Calculations on KCl2 (010) (C2/m) (slab thickness = 6.5 Å) with DFT-LDA yield an electron affinity (EA) of 3.43 eV.
With r2SCAN meta-GGA, we obtain for a Cd_Zn center in MgZnSn (Cmc2_1) (1 of 8 replaced) a near-Fermi-level density of states (DOS, window half-width ≈ 0.4 eV) of 0.219 states/eV per atom.
With r2SCAN meta-GGA, we obtain for Ba2C2Br (C2/c) a mean separation ⟨d⟩ between bromine and its 6 closest neighbors of 3.460 angstrom.
With WC, we obtain for CoPdNi2 (R3m) a magnetization M of 0.84 μ_B/atom.
Calculations on Y2SiGeO7 (P4_3) with DFT-LDA yield an electron effective mass m* of 0.52 mₑ.
Calculations on a Mg_Bi center (3-fold site) in Bi4As3 (R-3m) (1 of 16 replaced) with r2SCAN meta-GGA yield a unit cell dimension a of 4.165 angstrom, a c-axis lattice parameter of 38.55 angstrom, an average distance from the dopant site to its 3 nearest neighbors of 2.735 angstrom and a change in average atomic volume of -1.433 %.
Calculations on a (001) slab of La3Pt3P2 (thickness ≈ 8 Å, indices referred to the ordered cell, Pd substituted for the outermost Pt) with rMS-RPBEl yield a work function of 3.26 eV.
Calculations on breyite (CaSiO3) (P-1) with SOGGA yield a theoretical largest eigenvalue gap in the neighborhood of the Fermi level of 4.789 eV and a theoretical gap between the highest occupied and lowest unoccupied levels of 4.789 eV.
Calculations on InAl3As2Sb2 (11-20) (P3m1) (slab thickness = 4.2 Å) with DFT (PBEsol) yield a surface energy of 0.46 J m-2.
Calculations on a Mn_Cu center in Ru2NiCu (P4/mmm) (1 of 9 replaced) with r2SCAN meta-GGA (remark: doubtful: the cells may be in different spin or electronic states, so their differences needn't come from the stated change) yield a substitutional energy of -1.03 eV.
Calculations on a Sb_Bi center in In4BiTe2 (I4_1/amd) (1 of 4 replaced) with r2SCAN meta-GGA yield a unit cell dimension a of 9.744 angstrom, a c-axis lattice parameter of 9.657 angstrom, an average distance from the dopant site to its 8 nearest neighbors of 3.235 angstrom and a change in average atomic volume of -0.671 %.
With SOGGA, we obtain for the (100) surface of La3Co (Pnma) (3.5 Å film) a near-Fermi-level density of states (DOS, window half-width ≈ 0.2 eV) of 1.987 states/eV per atom.
With PET-OMat-S+D3(BJ) (machine-learned potential), we obtain for InGa4P4As (R3m) a V/N of 21.8 A^3/atom.
Calculations on the (11-20) surface of IrCo (P-6m2) (7.9 Å film) with DFT-LDA yield a magnetization M of 0.89 μ_B/atom.
With vdW-DF3-opt1, we obtain for a two-dimensional structure of WSnS4 (Pmmn) (1-layer slab) a work function of 6.08 eV.
Calculations on a neutral Mg_In center in Mg2Ni3In (P6_3/mmc) (simulation box of 36 atoms) with DFT-LDA yield a near-Fermi-level density of states (DOS, window half-width ≈ 0.4 eV) of 0.693 states/eV per atom.
Calculations on CoAgCu (C2/m) with HSEsol (remark: doubtful: the cells may be in different spin or electronic states, so their differences needn't come from the stated change) yield a largest atomic spin magnetic moment of 2.135 μB.
With DD-r2SCANH, we obtain for Sc substituting for Ti (site 2 of 2) in BaTiO3 (C2221) (1 in 6) (remark: doubtful) a theoretical largest eigenvalue gap in the neighborhood of the Fermi level of 1.971 eV. Experimentally, BaTiO3 (P4mm) has a band gap of 3.3 eV (n-type).
Calculations on MgCd2ZnSe4 (11-20) (P3m1) (slab thickness = 8.4 Å) with HSE06 hybrid DFT yield a theoretical minimum direct energy gap of 2.814 eV.
With r2SCAN meta-GGA, we obtain for Fe8Al2Si (C2/m) a near-Fermi-level density of states (DOS, window half-width ≈ 0.4 eV) of 0.648 states/eV per atom, a DOS spin polarization near E_F of -36.65 % and a largest atomic spin magnetic moment of 2.450 μB.
Calculations on a C_N center (next to 1 Mo and 5 Nb) in Nb3MoN4 (Amm2) (25% C doping) with r2SCAN meta-GGA yield a unit cell dimension a of 2.952 angstrom, a length of lattice vector b of 5.721 angstrom, a c-axis lattice parameter of 10.21 angstrom, an average distance from the dopant site to its 6 nearest neighbors of 2.219 angstrom and a change in average atomic volume of 1.094 %.
Calculations on an In_Sn center in Rh3Sn (Pm-3m) (1 of 8 replaced) with PET-OMat-S (machine-learned potential) yield a substitutional energy of 0.55 eV.
Calculations on Rb2TaF2Br4 (C2/m) with DFT (PBEsol) yield a min. optical phonon freq. at Γ (imag. as negative) of 19.82 cm-1.
Calculations on SrMgZnGe2 (F222) with vdW-DF-C09 yield a theoretical band gap of 0.00 eV.